{"formula": "Cu3Sn", "sg": "I4/mmm, no. 139", "xc": "PET-MAD-S 1.6 (machine-learned potential)", "formation energy [eV/atom]": 0.07, "experimental value": "Cu3Sn (ε): formation enthalpy -30 kJ/mol"}
{"formula": "Ba3PbMg2F12", "sg": "Amm2, no. 38", "xc": "GGA-PBEsol", "formation energy [eV/atom]": -3.52}
{"formula": "Be2Mg5ZnS8", "sg": "C2", "xc": "GGA-PBEsol", "remark": "doubtful: it relaxed to a cell whose proportions differ from the given one's by over 8%", "formation energy [eV/atom]": -1.23}
{"formula": "Zr2Ru3PdSi3", "sg": "Amm2, no. 38", "xc": "r²SCAN", "formation energy [eV/atom]": -0.80}
{"formula": "Ta4Mo", "sg": "R-3m, no. 166", "xc": "PET-OMat-S (machine-learned potential)", "formation energy [eV/atom]": -0.07}
{"formula": "LiCdI3", "sg": "C2/m", "xc": "PET-MAD-S 1.6+D3(BJ) (machine-learned potential)", "formation energy [eV/atom]": -1.17}
{"formula": "FeCo2Pt5Ni2", "sg": "P4/mmm, no. 123", "xc": "GGA-PBEsol", "formation energy [eV/atom]": -0.11}
{"formula": "InGaAl3O8", "sg": "Cm, no. 8", "xc": "r²SCAN", "formation energy [eV/atom]": -2.56}
{"formula": "ScZrSnC", "sg": "P6_3mc, no. 186", "xc": "r²SCAN", "formation energy [eV/atom]": -0.89}
{"formula": "IrCoAl2", "sg": "P4/mmm, no. 123", "xc": "HSE", "remark": "doubtful: it includes the strain energy of another functional's geometry", "formation energy [eV/atom]": -0.85}
{"formula": "tin(II) selenide", "sg": "P2_1/m, no. 11", "case": "2D slab, 1L", "xc": "DFT-LDA", "formation energy [eV/atom]": -0.26}
{"formula": "Bi3As5Te6", "sg": "Pm, no. 6", "xc": "PBEsol+D3(BJ)", "remark": "doubtful: it includes the strain energy of another functional's geometry", "formation energy [eV/atom]": 0.03}